Relaxed structures from a DFT study of the reaction CH3CH(CH3)OH* → CH3CH(CH3)O* + H* on Mo(110) precovered with 1.8 CH2CHCHCH2 per nm²

They can include metastable forms and reference structures, such as a clean host or a free molecule. Learned potentials proposed many of the starting structures, and made any amorphous part.

A slab (C8H12Mo64), relaxed in rev-vdW-DF2 with the first 32 atoms held:
84
Lattice="10.9074 0 0 -3.6358 10.2836 0 0 0 25" pbc="T T F"
Mo 0 0 6
Mo 2.727 0 6
Mo 5.454 0 6
Mo 8.181 0 6
Mo -0.909 2.571 6
Mo 1.818 2.571 6
Mo 4.545 2.571 6
Mo 7.272 2.571 6
Mo -1.818 5.142 6
Mo 0.909 5.142 6
Mo 3.636 5.142 6
Mo 6.363 5.142 6
Mo -2.727 7.713 6
Mo 0 7.713 6
Mo 2.727 7.713 6
Mo 5.454 7.713 6
Mo 0.909 1.285 8.226
Mo 3.636 1.285 8.226
Mo 6.363 1.285 8.226
Mo 9.089 1.285 8.226
Mo 0 3.856 8.226
Mo 2.727 3.856 8.226
Mo 5.454 3.856 8.226
Mo 8.181 3.856 8.226
Mo -0.909 6.427 8.226
Mo 1.818 6.427 8.226
Mo 4.545 6.427 8.226
Mo 7.272 6.427 8.226
Mo -1.818 8.998 8.226
Mo 0.909 8.998 8.226
Mo 3.636 8.998 8.226
Mo 6.363 8.998 8.226
Mo 0.001 0.029 10.421
Mo 9.992 2.585 10.439
Mo -0.917 10.255 10.428
Mo 8.178 0.009 10.492
Mo 1.831 2.561 10.479
Mo 4.57 2.562 10.461
Mo 7.278 2.564 10.453
Mo 0.915 5.138 10.471
Mo 3.623 5.129 10.462
Mo 6.374 5.165 10.459
Mo 9.068 5.157 10.489
Mo -2.719 7.734 10.484
Mo 0.014 7.699 10.456
Mo 2.731 7.706 10.459
Mo 5.463 7.694 10.473
Mo 1.819 10.266 10.469
Mo 5.482 3.836 12.55
Mo 0.902 1.329 12.575
Mo 9.054 1.306 12.627
Mo 8.228 3.849 12.584
Mo 0.006 3.855 12.609
Mo 2.704 3.852 12.644
Mo -0.902 6.42 12.62
Mo 1.806 6.419 12.632
Mo 4.52 6.404 12.604
Mo 0.969 8.939 12.595
Mo -1.746 8.96 12.558
Mo 3.619 1.267 12.662
Mo 3.629 9 12.654
Mo 6.376 9.025 12.675
Mo 6.327 1.316 12.768
Mo 7.211 6.455 12.767
C 2.294 1.151 14.549
C 3.376 2.146 14.606
C 5.862 2.598 14.595
C 5.864 6.44 14.603
C 5.411 8.931 14.597
C 5.989 10.283 14.578
H 5.52 3.672 14.673
H 4.737 6.339 14.714
H 8.862 0.798 14.776
H 1.3 1.624 14.752
C 4.752 1.661 14.759
C 6.337 7.811 14.77
H 3.133 3.202 14.892
H 4.328 8.791 14.857
H 2.424 0.225 15.128
H 10.519 0.16 15.191
H 6.32 5.678 15.248
H 6.733 2.483 15.251
H 4.903 0.773 15.381
H 7.218 7.982 15.398
